PaPo2 (space group P-3m1) by r2SCAN+D4 => shear modulus 10 GPa, Young modulus 27 GPa
Cs3Zn3BiP2 (space group Cmcm) by the study of doping limits (r2SCAN, against HSE06's band edges) => lowest Fermi level attainable by p-type doping, referenced to the VBM -0.40 eV, n-type dopability limit below the conduction-band minimum (CBM) -0.17 eV
cubic calcium tin oxide Ca₆SnO₈ (space group Fm3̄m, no. 225) by r2SCANh => computed band-gap energy 4.76 eV
(100) triclinic Ag₃(SO₄)₄ surface (space group P1̄, no. 2) by r2SCAN => anion-site hydrogen adsorption energy ΔE_ads -1.83 eV
YHf2Re6 (space group P63/mmc) by r2SCAN => ΔE_f -0.36 eV atom⁻¹
monoclinic Nb₃MoMnBeSi₂ (space group C2/m, no. 12) by r2SCAN => bulk elastic modulus 193 GPa
orthorhombic TaW₂Co₂NiB₃ (space group Pnma, no. 62) by r2SCAN => ΔE_f -0.47 eV atom⁻¹
LaY2IrN (space group Cmcm) by r2SCAN => atomic volume 21.6 Å³ per atom
orthorhombic AgGaTeSe (space group I2₁2₁2₁, no. 24) by r2SCAN+rVV10 => atomic volume 27.2 Å³ per atom
tetragonal intermetallic Y₁₀Rh₃Pd₂₇ (space group I4/m, no. 87) by PBEsol (remark: the magnetic order is undecided) => total magnetic moment per atom 0.01 μB/atom
rhombohedral indium gallium fluoride InGaF₆ (space group R3̄, no. 148) by G₀W₀@r2SCAN => computed G₀W₀ quasiparticle band gap 9.19 eV
BaLaSiO3N (space group Pnma) by r2SCAN => mass density 5.88 g/cm^3, E_coh 6.30 eV atom⁻¹
rhombohedral lutetium titanium oxide Lu₃TiO₆ (space group R3̄, no. 148) by r2SCAN+U => computed band-gap energy 1.63 eV
monoclinic CuAs₂O₆ (space group C2/m, no. 12) by r2SCAN => ΔE_f -1.16 eV atom⁻¹
monoclinic strontium aluminum arsenide Sr₃Al₂As₄ (space group C2/c, no. 15) by r2SCAN => total magnetic moment per atom 0.00 μB/atom
hexagonal Sc₂GeN (space group P6₃/mmc, no. 194) by r2SCAN => atomic volume 15.3 Å³ per atom